Calculated properties

| compound | symmetry | theory | average distance from Br to its 3 nearest neighbors [Å] | average distance from Cl to its 3 nearest neighbors [Å] |
|---|---|---|---|---|
| Br1 Cl3 Pb4 Te2 | Cm | r²SCAN+rVV10 | 3.047 | 2.923 |
| Br3 Cl5 Sr4 | Pm | HSE06 | 3.097 | 2.981 |
| In4I2BrCl | Cm | PBEsol | 3.008 | 2.918 |